Calculated properties

cubic CdS (110)/perovskite YCrO3 (100) | r²SCAN+rVV10 | work of separation W_sep 0.68 J/m2 | shortest film–substrate distance 2.18 angstrom | interfacial dipole shift 0.46 eV